Simulation summary

[G₀W₀@r²SCAN (with r²SCAN's spin-orbit coupling added)] Ga2AlN3 [Imm2]: calculated direct QP gap (G₀W₀+SOC) = 4.20 eV, calculated G0W0+SOC direct–fundamental gap difference = 0.00 eV
[G₀W₀@r²SCAN (with r²SCAN's spin-orbit coupling added)] Ba1 La2 O7 Sc2 [No. 136]: calculated direct QP gap (G₀W₀+SOC) = 6.12 eV, calculated G0W0+SOC direct–fundamental gap difference = 0.00 eV
[G₀W₀@r²SCAN (with r²SCAN's spin-orbit coupling added)] Ag1 F4 La1 [No. 123]: calculated direct QP gap (G₀W₀+SOC) = 6.16 eV, calculated G0W0+SOC direct–fundamental gap difference = 0.00 eV
[G₀W₀@r²SCAN (with r²SCAN's spin-orbit coupling added)] BiInTe [Pbam]: calculated direct QP gap (G₀W₀+SOC) = 0.36 eV, calculated G0W0+SOC direct–fundamental gap difference = 0.01 eV
[G₀W₀@r²SCAN (with r²SCAN's spin-orbit coupling added)] Au2 Ge1 O3 [No. 19]: calculated direct QP gap (G₀W₀+SOC) = 2.71 eV, calculated G0W0+SOC direct–fundamental gap difference = 0.32 eV
[G₀W₀@r²SCAN (with r²SCAN's spin-orbit coupling added)] Ge1 K1 Se3 Tl1 [No. 12]: calculated direct QP gap (G₀W₀+SOC) = 2.74 eV, calculated G0W0+SOC direct–fundamental gap difference = 0.35 eV
[G₀W₀@r²SCAN (with r²SCAN's spin-orbit coupling added)] ordered ZnTe0.2Se0.8 [No. 156]: calculated direct QP gap (G₀W₀+SOC) = 1.50 eV, calculated G0W0+SOC direct–fundamental gap difference = 0.00 eV
[G₀W₀@r²SCAN (with r²SCAN's spin-orbit coupling added)] Mg2Nb2O7 [C2/m]: calculated direct QP gap (G₀W₀+SOC) = 6.07 eV, calculated G0W0+SOC direct–fundamental gap difference = 0.19 eV
[G₀W₀@r²SCAN (with r²SCAN's spin-orbit coupling added)] Re3 S6 Tl2 [No. 15]: calculated direct QP gap (G₀W₀+SOC) = 2.02 eV, calculated G0W0+SOC direct–fundamental gap difference = 0.13 eV
[G₀W₀@r²SCAN (with r²SCAN's spin-orbit coupling added)] As1 Be1 P1 Sn1 [No. 9]: calculated direct QP gap (G₀W₀+SOC) = 1.66 eV, calculated G0W0+SOC direct–fundamental gap difference = 0.12 eV
[G₀W₀@r²SCAN (with r²SCAN's spin-orbit coupling added)] In1 Sc1 Te3 [No. 36]: calculated direct QP gap (G₀W₀+SOC) = 1.55 eV, calculated G0W0+SOC direct–fundamental gap difference = 0.11 eV
[G₀W₀@r²SCAN (with r²SCAN's spin-orbit coupling added)] zinc blende magnesium selenide: calculated direct QP gap (G₀W₀+SOC) = 4.47 eV, calculated G0W0+SOC direct–fundamental gap difference = 0.00 eV
[G₀W₀@r²SCAN (with r²SCAN's spin-orbit coupling added)] Ba3 Hf2 O7 [No. 139]: calculated direct QP gap (G₀W₀+SOC) = 5.72 eV, calculated G0W0+SOC direct–fundamental gap difference = 0.05 eV
[G₀W₀@r²SCAN (with r²SCAN's spin-orbit coupling added)] Ga2SeS [P-6m2]: calculated direct QP gap (G₀W₀+SOC) = 2.43 eV, calculated G0W0+SOC direct–fundamental gap difference = 0.00 eV
[G₀W₀@r²SCAN (with r²SCAN's spin-orbit coupling added)] Ge2 H1 N3 [No. 36]: calculated direct QP gap (G₀W₀+SOC) = 5.22 eV, calculated G0W0+SOC direct–fundamental gap difference = 0.18 eV
[G₀W₀@r²SCAN (with r²SCAN's spin-orbit coupling added)] delafossite LuAgO2 [R-3m]: calculated direct QP gap (G₀W₀+SOC) = 4.62 eV, calculated G0W0+SOC direct–fundamental gap difference = 0.69 eV
[G₀W₀@r²SCAN (with r²SCAN's spin-orbit coupling added)] MgCd3Se4 [P-43m]: calculated direct QP gap (G₀W₀+SOC) = 2.26 eV, calculated G0W0+SOC direct–fundamental gap difference = 0.00 eV
[G₀W₀@r²SCAN (with r²SCAN's spin-orbit coupling added)] Ge2 Te3 [No. 2]: calculated direct QP gap (G₀W₀+SOC) = 1.67 eV, calculated G0W0+SOC direct–fundamental gap difference = 0.18 eV
[G₀W₀@r²SCAN (with r²SCAN's spin-orbit coupling added)] defect chalcopyrite zinc indium selenide: calculated direct QP gap (G₀W₀+SOC) = 2.09 eV, calculated G0W0+SOC direct–fundamental gap difference = 0.00 eV
[G₀W₀@r²SCAN (with r²SCAN's spin-orbit coupling added)] Sr3As4 [Fdd2]: calculated direct QP gap (G₀W₀+SOC) = 1.61 eV, calculated G0W0+SOC direct–fundamental gap difference = 0.27 eV